{"compound": "gaseous RuI2(CO)4⁺", "system": "doublet, rearranged, cation of: tetracarbonyldiiodoruthenium", "method": "ωB97X-D3(BJ)", "smallest Ru–I separation [Å]": 2.671, "smallest Ru–C separation [Å]": 1.939}
{"compound": "amorphous InGaZnO_x (In/Ga/Zn molar ratio 3/1/2)", "system": "Zn atom (bonded to 3 O and 1 H; to 4 O without the defect; 1.67 Å from the defect) at interstitial H (charge -1; as H on metal; nearest metals Zn at 1.6 Å, Zn at 1.7 Å, Ga at 3.1 Å, In at 3.3 Å and In at 3.3 Å)", "method": "r²SCAN", "remark": "not checked against measurements; a learned potential made the glass; usually not the lowest form at this charge; without the cell's charged background, about 0.2 eV higher per unit of positive charge; with the core hole its sign may differ", "initial-state ΔBE(Zn 1s) vs. the Zn mean in the defect-free film [eV]": -0.19, "initial-state chemical shift of the Zn 1s XPS binding energy from the same atom's defect-free value [eV]": -0.23}